Task: estimate the DFT-PBEsol result for TiMo3 [Fm-3m].
Answer: density of states within about 0.4 eV of the Fermi level 0.780 states/eV per atom

Q: What does PBEsol+DMFT give for the neutral V_Ni defect (next to 4 Fe and 8 Ni) in FeNi6Zn [#123] (supercell size: 32 atoms)?
A: The largest lasting moment of a d shell in the paramagnet is 2.466 μB and the largest instantaneous moment of a d shell is 2.712 μB.

Q: What does DFT-PBEsol give for the (1 0 1) surface plane of α-tungsten trioxide [#130] (6.6 Å slab)?
A: The surface energy is 0.78 J/m2.

Task: estimate the LDA+U+SOC result for the (100) surface of EuAu2Ge2 [I4/mmm] (4.4 Å film).
Answer: net magnetic moment 1.43 μB/atom

Task: estimate the SOGGA result for the (0001) surface of Nb2V3Mo2 [R-3m] (6.2 Å film).
Answer: work function 3.71 eV

Q: What does DFT-PBEsol give for B3NPAs [#8] (remark: without LO-TO splitting)?
A: The highest zone-center phonon frequency is 985 cm-1.

Q: What does GFN1-xTB (tight binding) give for SnGe6Si9 [Pm]?
A: The theoretical gap between filled and empty levels is 0.021 eV.

Task: estimate the DFT-PBEsol result for PdAu4Ag3 [#139].
Answer: lowest optical phonon at the zone centre (negative if imaginary) 63.37 cm⁻¹

Task: estimate the MVS result for Ba2SiSe3S2 [#8].
Answer: hole mass (harmonic mean over directions) 0.664 m_e

Task: estimate the r2SCAN+rVV10 result for the (11-20) surface of Ga3BN3P [P3m1] (6.4 Å film).
Answer: theoretical smallest direct gap 1.491 eV

Task: estimate the DFT (r2SCAN) result for Ba2IrCu [R3m].
Answer: density of states within about 0.4 eV of the Fermi level 0.648 states/eV per atom

Task: estimate the DFT (r2SCAN) result for Sr6AlSb2 [#189].
Answer: density of states within about 0.2 eV of the Fermi level 0.786 states/eV per atom